Calculated properties

- monoclinic hafnium oxide, titanium at the hafnium position neighboring interstitial nitrogen, spin-polarized, total moment 0 μB at charge state -1 and 1 μB at charge state -2, not the lowest-energy structure but a metastable one at charge state -2: HSE06 + one-dimensional multiphonon theory (remark: one charge is never the lowest (negative U); one vibration describes it poorly; such values missed their lab check badly, and real capture can be far faster) direct non-radiative multiphonon capture cross-section for electrons at 300 K, defect initially in charge state -1 7.5e-18 cm², direct non-radiative multiphonon capture cross-section for electrons at 150 K, defect initially in charge state -1 1.3e-18 cm², direct non-radiative multiphonon capture cross-section for electrons at 450 K, defect initially in charge state -1 2e-17 cm², direct multiphonon electron capture coefficient at 300 K for the defect in charge state -1 7.1e-11 cm³/s, activation energy of the electron capture cross-section near 300 K, charge state -1 0.06 eV
- wurtzite GaN (space group P63mc), Fe on Ga's site next to In on Ga's site, charge 0, spin 5/2, about Cs symmetry, nucleus: Ga with 4 N at 1.94 to 1.95 Å, 3.15 Å from the atom with the most spin, mean of 2 alike: HSE06 (remark: the isotropic part lacks core polarization) principal value of A(⁶⁹Ga) closest to zero 5.02 MHz, middle principal value of A(⁶⁹Ga) by magnitude 5.78 MHz, principal value of A(⁶⁹Ga) with the greatest magnitude 8.26 MHz
- dititanium nitride (space group P42/mnm), bromine hopping between interstitial positions, along [001], the fastest diffusion direction, p(HBr) = p(H2) = 1 bar, assuming a dilute solution and no compound formation: RPBE + harmonic transition-state theory on rescaled r2SCAN geometries and vibrations (remark: not checked against measurements; the small cell strains the saddle, raising its energy; one saddle of the network is mostly a move of host atoms, with an assumed prefactor; rough, as the barrier is comparable to kT) log10 P (permeability in atoms/m/s, T = 100 °C) -49.5, log10 P (permeability in atoms/m/s, T = 400 °C) -20.2, log10 P (permeability in atoms/m/s, T = 800 °C) -6.5
- Al2SiO5/GaN(0001) interface with a nearby oxygen vacancy, 1.1 Å into the amorphous Al2SiO5 from interface 2, the N face, (000-1), of GaN against Al2SiO5, total charge +1, reaction: H in the O vacancy → the vacancy + H on a nearby anion: r2SCAN (remark: one path at one site in one model; may include a change elsewhere in the stack; only H's modes are counted; not checked against measurements) ZPE(TS) − ZPE(initial state), H isotope -0.057 eV, zero-point energy contribution to the forward reaction barrier for deuterium -0.040 eV, ΔZPE of the reverse barrier with hydrogen -0.159 eV, zero-point contribution to the barrier of the back reaction with deuterium -0.112 eV, ZPE correction to ΔE_rxn with ordinary hydrogen (protium) 0.102 eV, ZPE correction to the reaction energy (D) 0.072 eV
- reaction WCl6* + Si* → WCl5* + SiCl* on Si-terminated tetragonal WSi2(112) precovered with 14.5 Si per nm², 1.24 nm² surface supercell: harmonic transition-state theory on optB88-vdW//rev-vdW-DF2 (remark: the same calculation in rev-vdW-DF2 missed its lab check on clean surfaces' barriers; the layer rearranges into a lower form than its reference; an adsorbed state may be short-lived; the surface itself rearranges; the search may have missed a lower arrangement of the layer) log10 of the forward rate constant in site⁻¹ s⁻¹ at 200 °C and unit coverages 1.6, log10 of the forward rate constant in site⁻¹ s⁻¹ at 300 °C and unit coverages 3.6, log10 of the forward rate constant in site⁻¹ s⁻¹ at 400 °C and unit coverages 5.0
- BaTiO3 (space group P4mm), tetragonal perovskite structure, in tension along [101], other stresses relaxed: RPBE (remark: not checked against measurements; in r2SCAN the structure is unstable, or nearly so, even before it's strained; the structure may change to another form before the highest stress; the functionals may not fail in the same way; earlier instabilities weren't tested; the crystal gives way abruptly) engineering strain at the peak of the tensile stress–strain curve 5.3 %
- alpha-quartz germanium dioxide (space group P3121), magnesium at the germanium position, charge +2, spin 2, about C1 symmetry, nucleus: O with 2 Ge at 1.72 to 1.75 Å, 4.94 Å from the atom with the most spin: HSE06 (remark: a lower, rearranged state exists; the ground state is unsure) ¹⁷O hyperfine coupling (Axx + Ayy + Azz)/3 0.58 MHz, A_dip(¹⁷O) (A∥ = A_iso + 2A_dip) -2.59 MHz, e²qQ/h for ¹⁷O -8.05 MHz, η 0.58, integrated spin magnetization in the atom's Voronoi volume 0.053 electrons, p-orbital spin population in the atom's PAW sphere 0.050 electrons
- interstitial C close to the interface of a nitrided SiO2 layer on 4H-SiC(11-20), 0.9 Å into the 4H-SiC from interface 2, bonded to 1 O at charge +2, bonded to 1 N + 3 Si at charge -2: TASK (remark: one site in one model; not converged with the cell's size; its depth differs with its charge; the same calculation in HSE06 missed its lab check) trap energy ET − EV for the +2/+1 transition, with EV of 4H-SiC 0.48 eV
- AlOs (space group Pm-3m), hafnium diffusion by exchange with a vacancy, starting from Hf_Os + V_Os, lowest-energy pair with Hf moved to the Al site: r2SCAN net atomic charge of Hf from Bader analysis, lowest-energy state 1.59 e, local magnetic moment on Hf in the most stable configuration 0 Bohr magnetons, ground-state relaxation volume 7.5 Å^3, shortest Hf-Os distance in the lowest-energy state 2.63 Å, shortest Hf-Al distance in the lowest-energy state 2.79 Å
- ordered Ga0.875Al0.125As (space group F-43m), sulfur at the arsenic position, ordered alloy, 16e site, 1 Al + 3 Ga neighbours at a mean 2.45 Å: r2SCAN with HSE06 band edges (remark: this method missed its lab check) max. stable charge state q 1 e, lowest thermodynamically stable charge state 0.00 e
- AlI3 on Al/Ir-terminated IrAl(110) with 15.6 preadsorbed Ir atoms per nm², 1.02 nm² surface supercell: rev-vdW-DF2 (remark: a bond is so stretched that an adsorbate may be little more than its pieces; an adsorbed state may be short-lived; it may split as it lands) Bader charge on the adsorbate (net) 1.11 e, ΔWF on adsorption -0.99 eV, highest unscaled harmonic adsorbate frequency ω_max 374 cm⁻¹
- the aqueous cleavage of the In-O bond of In(OH)2(H2O)-OIn(OH)2(H2O) (a cluster model of In2O3) by two HF, 3 further explicit waters, etchant at 1 mol/L, its parts already together, a path on which the metal first binds the new group: PBE0-D3(BJ)/SMD//B3LYP-D4 (remark: this method missed its lab check; the change with temperature is unreliable; the metal has fewer neighbors than in many solids, so may react far more easily than its film; the metal may hold too few waters; ωB97M-V's barriers on metals are below measured ones; forms with a further bridge, which can be much lower, were left out) common logarithm of the transition-state theory (TST) rate per bond per second with 1 molar pre-associated etchant at 80 °C 7.5
- In-Ga-Zn oxide (amorphous, 5:1:6 metal atomic ratio), O atom (bonded to 2 In and 1 Zn; 3.35 Å from the defect) at an O vacancy holding one H (charge -1; as H on metal; the missing O was bonded to 1 In, 1 Ga and 2 Zn; nearest metals Ga at 1.5 Å, Zn at 1.9 Å, In at 2.0 Å, Zn at 2.7 Å and Zn at 2.8 Å): r2SCAN (remark: not checked against measurements; a learned potential made the glass; it may ionize in a larger cell; metals trap two of the electrons, and in HSE06 such forms are almost never as stable as charge +1; without the cell's charged background, about 0.2 eV higher per unit of positive charge; with the core hole its sign may differ) initial-state O 1s core-level shift (CLS) from the mean O binding energy in the defect-free film -0.37 eV, O 1s binding energy shift without final-state effects, relative to the same atom in the absence of the defect -0.04 eV
- substitutional fluorine impurity (F_O) in amorphous InGaZnO4 prepared by melt quenching at 270 K/ps, O site coordinated by one Ga (1.83 Å), one Zn (2.02 Å) and two In (2.14, 2.21 Å) in the pristine host: HISS (remark: a learned potential made the glass; not checked against measurements; one site in one model) Fermi level, counted upwards from the conduction band minimum, at which the ion takes two electrons and parts into a neutral O vacancy and a distant ion (charge +1) -0.03 eV
- interstitial O near the interface of amorphous HfO2 on amorphous InGaZnO4, 1.1 Å into the amorphous HfO2 from interface 2, bonded to 1 Hf + 1 O + 1 Zn at charge +2, bonded to 3 Hf at charge -2: HSE06 (remark: one site in one model; shallow levels aren't counted; its depth differs with its charge) stable defect charge at EF − EV = 0, with EV that of a-InGaZnO4 2 e, defect charge state with the Fermi level at the conduction band edge of amorphous InGaZnO4 -2 e
- CuAu-I ordered InGaAs2 (space group P-4m2), Te on As's site, In and Ga in alternate (001) planes (the real alloy is mostly random), charge +1, atom: As with 2 Ga at 2.48 Å and 2 In at 2.61 to 2.64 Å, 4.2 Å from the defect: PBEsol ΔSCF on r2SCAN geometries (remark: such values missed their lab check; one k-point can split like atoms by about 0.3 eV) binding-energy shift of the As 3d photoemission peak from its position in the defect-free material 0.24 eV